{"compound": "formation of COOH* and H* from HCOOH* on the Ir(211) slab with EtCp preadsorbed at a surface density of 1.6 nm⁻²", "system": "slab cell with a surface area of 1.82 nm²", "method": "harmonic transition-state theory on rev-vdW-DF2", "remark": "this method missed its lab check on clean surfaces' barriers; any barrier to entering the layer is left out", "log10 of the reactive sticking coefficient at 300 °C, neglecting site blocking by the layer": 0.0}
{"compound": "Mo(110) (clean)", "system": "band of the Mo-O stretch of O bonded to C and three Mo (mixed with the skeletal bend at Mo bonded to 10 Mo and O; the lower in wavenumber of 2 such; one mode per cell) at the reacting site before the step OMe* → H2C=O* + H* (earlier: OMe is adsorbed alone), 1.1 nm² per periodic cell", "method": "r²SCAN+rVV10", "remark": "such values missed their lab check in r2SCAN+rVV10", "band position (harmonic approximation) [cm^-1]": 323, "ν̃_harm with H replaced by ²H [cm^-1]": 309}
{"compound": "amorphous indium gallium zinc oxide with an atomic ratio of In:Ga:Zn = 1:3:2", "system": "O atom (bonded to 1 In and 3 Zn; 2.87 Å from the defect) at an O vacancy holding two H (charge +2; as one H on metal and a hydroxyl; the missing O was bonded to 1 Ga and 3 Zn; nearest metals Zn at 1.8 Å, Zn at 1.9 Å, Ga at 2.2 Å, Zn at 2.9 Å and Ga at 3.3 Å)", "method": "r2SCAN", "remark": "not checked against measurements; a learned potential made the glass; without the cell's charged background, about 0.2 eV higher per unit of positive charge; with the core hole its sign may differ", "initial-state oxygen 1s core-electron binding energy minus its mean value in the film without defects [eV]": 0.09, "O 1s binding energy shift in the initial-state approximation, relative to the same atom without the defect [eV]": 0.21}
{"compound": "α-Al2O3", "space_group": "R-3c", "system": "Si on Al's site, net spin 1 μB at charge -2 and 0 μB at charge -3", "method": "DD-r²SCAN", "transition level ε(2-/3-) measured from the VBM [eV]": 8.98, "transition level ε(2-/3-) measured down from the CBM [eV]": 1.17}
{"compound": "InCl3 + (CH3)2NNH2 → In(CH3N(CH3)NH)Cl2 + HCl (protonolysis, gas phase)", "method": "collision-limit rate theory on ωB97M-V//ωB97X-D3(BJ)", "remark": "this method missed its lab check on rates; no saddle was found, and the real rate may be far lower; the pair may be trapped as a complex", "upper limit to log10 of the reaction efficiency k/k_coll at 100 °C (high-pressure limit)": -12.3, "upper limit to log10 of the reaction efficiency k/k_coll at 200 °C (high-pressure limit)": -9.9, "upper limit to log10 of the reaction efficiency k/k_coll at 300 °C (high-pressure limit)": -8.4, "upper limit to log10 of the reaction efficiency k/k_coll at 400 °C (high-pressure limit)": -7.3}
{"compound": "LaF3(0001)", "system": "ligand transfer F* + BCl3 → Cl* + BFCl2, which hands Cl to a top La atom (originally bonded to 9 F; already with 1 Cl in place of as many F), 1.33 nm² slab cell", "method": "transition-state theory on RPBE//r²SCAN+rVV10", "remark": "r2SCAN+rVV10 missed its lab check on barriers; a lower path may exist; other bonds change too", "log10 of the rate in s⁻¹ at which a free site reacts over the barrier with the gas at 1 Torr, 350 °C": -3.9}
{"compound": "*SiH2F → *SiH2 + *F on the Co/Si-terminated CoSi2(110) facet", "method": "optB88-vdW//rev-vdW-DF2", "remark": "not checked against measurements", "surface reaction energy ΔE, each adsorbate in its own cell [eV]": 0.29}
{"compound": "unsupported 8-cation-layer (101) slab cleaved from ferroelectric o-HfO2 (Pca21)", "system": "polar axis along c, under +1.5% biaxial strain, clean surfaces", "method": "HSE06 on r²SCAN+rVV10 geometries", "remark": "not checked against measurements; it may have no barrier to the lower form; only metastable; the k-mesh can miss a band edge", "EA (negative polar face) [eV]": 3.33, "calculated band gap (counting any surface states) [eV]": 4.12}
{"compound": "zinc(II) oxide", "system": "In(Zn)–V(Zn), spin-polarized, total moment 1 μB at charge state 0 and 0 μB at charge state -1", "method": "DD-r²SCAN", "remark": "the carrier changes its orbital on the way; such barriers missed their lab check, and real ones can be far lower", "classical electron trapping barrier from configuration-coordinate potential energy curves, defect charge 0 before capture [eV]": 0.24, "E_b (Marcus), electron capture, q = 0 [eV]": 0.39, "E_b (Marcus), hole capture, q = -1 [eV]": 0.06}
{"compound": "HZO", "space_group": "#7", "system": "La(Hf)–Y(Zr), polar orthorhombic phase, Hf and Zr in alternate (001) planes, charge 0, atom: Hf with 8 O at 1.99 to 2.64 Å, 3.4 Å from the defect", "method": "HSE06 ΔSCF on r²SCAN geometries", "remark": "such values missed their lab check, which had only other elements; the frozen core may make Hf's shifts 10 to 20% too large", "Hf 4f BE shift vs. pristine crystal [eV]": 0.02}
{"compound": "a-InGaZnO4 model prepared by cooling at 3 K/ps", "system": "In atom (neighbours O at 2.14, 2.18, 2.19, 2.41 and 2.43 Å; H at 1.78 Å; nearest metal Ga at 3.20 Å; 1.78 Å from the defect) at an O vacancy holding one H (charge -1; as H on metal; the missing O was bonded to 1 In, 1 Ga and 1 Zn; nearest metals Zn at 1.7 Å, In at 2.0 Å, Ga at 2.6 Å, Ga at 3.4 Å and Ga at 3.6 Å)", "method": "HSE06 ΔSCF on r²SCAN geometries", "remark": "not checked against measurements; a learned potential made the glass; metals trap two of the electrons, and in HSE06 such forms are almost never as stable as charge +1; without the cell's charged background, about 0.2 eV higher per unit of positive charge", "ΔBE(In 3d) relative to the In mean in the defect-free film [eV]": 0.23}
{"compound": "AlN(0001), with OH on three in four of the top Al atoms and H2O on the rest", "system": "Mo atom (bonded to 2 O and 2 Cl, and to O of the surface) of intact adsorbed MoO2Cl2, coverage 1.00 per nm²", "method": "r²SCAN+rVV10", "remark": "the slab has an unscreened polarization field; the surface is metastable, as it has a lower form", "smallest bonded Mo–O distance [Å]": 1.69, "maximum Mo–O bond length [Å]": 1.71, "smallest bonded Mo–Cl distance [Å]": 2.29, "maximum Mo–Cl bond length [Å]": 2.32, "adsorbate–substrate bond distance d(Mo–O) [Å]": 2.16, "height relative to the topmost heavy atom of the surface before adsorption [Å]": 2.1}
{"compound": "the reaction CHCHC* → CHC* + CH* on Ru/Si-terminated CsCl-type RuSi(110) precovered with 14.4 Si per nm²", "system": "0.97 nm² cell", "method": "optB88-vdW//rev-vdW-DF2", "remark": "the same calculation in rev-vdW-DF2 missed its lab check on clean surfaces' barriers; the barrier may be far too high, as the path may not begin at the reactant's lowest pose; the surface itself rearranges", "forward activation barrier from the adsorbed reactant [eV]": 2.03, "ΔΔE_TS (covered − clean, each vs. gas phase) [eV]": 0.06}
{"compound": "α-cristobalite SiO2(101) with 4.9 single silanols per nm²", "system": "band of the O-H stretch of weakly hydrogen-bonded OH bonded to Mg and Si (one mode per cell) at the reacting site after the step Mg-O-H* + HfCl4 → Mg-O-HfCl3* + HCl (earlier: MgCp2 binds at O-H and loses Cp as CpH, then H2O replaces the grafted group's Cp with OH, releasing CpH), 1.6 nm² cell", "method": "r²SCAN+rVV10", "remark": "such values missed their lab check in r2SCAN+rVV10; the product may have lower forms", "band position (harmonic approximation) [cm^-1]": 3589, "ν̃_harm with H replaced by ²H [cm^-1]": 2613}
{"compound": "diamond (carbon)", "system": "Cu(i) defect, uncharged, spin magnetic moment 1 μ_B", "method": "PBEsol (partly with r²SCAN force constants) + T-matrix and Boltzmann transport", "remark": "the same calculation in r2SCAN missed its lab check; leaves out scattering by the defect's spin or reorientation; rough, as it's largely extrapolated to long waves; rough, as its electronic state depends on the k-points; the force constants are rough", "lattice thermal conductivity at 300 K for a defect concentration of 1 × 10²¹ cm⁻³ [W/m·K]": 80.7}
{"compound": "reaction SiH3N(CH3)2* → N(CH3)2* + SiH3* on Co/Si-terminated CoSi(100) precovered with 3.2 Me-amd per nm²", "system": "1.56 nm² cell, Me-amd: N,N'-dimethylacetamidinate", "method": "rev-vdW-DF2", "remark": "this method missed its lab check on clean surfaces' barriers; it may split as it lands; the layer has a lower arrangement that the search missed; only an estimate, as no saddle converged", "forward activation barrier from the adsorbed reactant [eV]": 1.84}
{"compound": "Pd2Al3", "space_group": "#164", "system": "free-standing 1.03 nm thick (0001) film, [1-100] transport at 300 K, 10 atomic layers, two Al-terminated surfaces with an as-cut outer Al–Pd interlayer distance of 1.02 Å", "method": "r2SCAN", "remark": "not checked against measurements", "G_ball/W (ΔE_F = -0.2 eV) [G₀/nm]": 7.55, "G_ball/W (ΔE_F = -0.1 eV) [G₀/nm]": 6.84, "G_ball/W (ΔE_F = +0.1 eV) [G₀/nm]": 6.88, "G_ball/W (ΔE_F = +0.2 eV) [G₀/nm]": 6.88}
{"compound": "dissociation of adsorbed CH3CH2I into adsorbed CH3CHI and H on Cl-precovered Ru(0001) (5.9 Cl atoms per nm²)", "system": "slab cell with a surface area of 1.02 nm²", "method": "RPBE//rev-vdW-DF2", "remark": "the barrier may be too high, as the path starts above the reactants' lowest state; any barrier to entering the layer is left out", "TS energy vs. gas-phase reactant [eV]": 1.33}
{"compound": "GaN(0001), with three Cl for every four top Ga atoms", "system": "recoil ejection of Cl from the surface, kick along the outward normal to the Cl atom, which has 2 Cl-Ga bonds to the surface and lies 0.24 Å below the highest atom, 1.05 nm² cell at 0 K", "method": "r2SCAN", "remark": "on a coarse k-mesh that may miss the band edges", "calculated slab band gap before the recoil [eV]": 2.65}
{"compound": "MgSiO3 glass", "system": "reaction Si-O + HBr → Si-Br + H-O of one molecule with one Si-O bond, scission of one typical 1.62 Å bond, first shell of attacked Si: 4 O, of departing O: 1 Si + 2 Mg, O-centered angles involving this bond 100° and 141°", "method": "rev-vdW-DF2 on r²SCAN+rVV10 geometries", "remark": "the same calculation in r2SCAN+rVV10 missed its lab check on reaction energies; a learned potential made the glass; other bonds change too; the search is unsure in glasses with a metal; the molecule falls apart with no barrier; the attacked bond doesn't fully break; includes a lasting rearrangement of the glass", "ΔE_rxn (vs. free molecule + empty glass, negative = favourable) [eV]": 1.64}
{"compound": "amorphous In-Ga oxide (In:Ga = 3:1)", "system": "In atom (bonded to 6 O; 3.59 Å from the defect) at an O vacancy holding one H (charge -1; as H on metal; the missing O was bonded to 3 In and 1 Ga; nearest metals In at 2.1 Å, In at 2.2 Å, Ga at 2.5 Å, In at 2.7 Å and In at 3.6 Å)", "method": "r2SCAN", "remark": "such values missed their lab check, which had only other elements; a learned potential made the glass; it may ionize in a larger cell; metals trap two of the electrons, and in HSE06 such forms are almost never as stable as charge +1", "¹¹⁵In nuclear quadrupole coupling constant (C_Q) [MHz]": 185, "quadrupole asymmetry parameter η": 0.84}
{"compound": "2×1-reconstructed (100) face of silicon with one hydrogen atom chemisorbed on every dimer atom", "system": "band of the N-C stretch of CH2 bonded to C and N (mixed with the rock of CH3 bonded to C; the higher in wavenumber of 2 such; one mode per cell) at the reacting site after the step Si-H* + Hf(NEt2)4 → Si-Hf(NEt2)3* + HNEt2, 1.2 nm² per periodic cell", "method": "PBEsol", "remark": "the product may have lower forms", "mean bond length ⟨r⟩ of the stretching bonds [Å]": 1.447}
{"compound": "indium zinc oxide (amorphous, 1 In per 2 Zn)", "system": "In atom (bonded to 6 O at 2.17 to 2.34 Å), defect-free, melt-quenched sample 7", "method": "r²SCAN with semicore states", "remark": "such values missed their lab check, which had only other elements; a learned potential made the glass", "¹¹⁵In nuclear quadrupole coupling constant (C_Q) [MHz]": 116}
{"compound": "elementary step Mo(NH3)Br* → MoBr* + NH3* on the Mo/N termination of β-Mo2N(001)", "method": "harmonic transition-state theory on optB88-vdW//rev-vdW-DF2", "remark": "the same calculation in rev-vdW-DF2 missed its lab check on barriers; the program warned about an electronic state", "log10 k_b (s⁻¹ per site, unit coverages) at 300 °C": 7.2}